Calculated properties

an O vacancy in amorphous InGaZnO4 (cooled at 270 K/ps) (168-atom sample no. 4, Fermi level at the conduction band minimum, against ½O2) was studied in r²SCAN (remark: a learned potential made the glass; not checked against measurements; corrected for the glass's own relaxation), where its sum of the lowest formation energy and the long-range migration barrier, charge +2 equals 3.42 eV. oxygen vacancy in amorphous In–Ga–Zn–O (In:Ga:Zn = 3:2:1) (E_F at CBM, ½O2 as reference state, 174-atom structure no. 2) was studied in r²SCAN (remark: a learned potential made the glass; not checked against measurements; corrected for the glass's own relaxation), where its sum of the lowest formation energy and the long-range migration barrier, charge +2 equals 2.90 eV.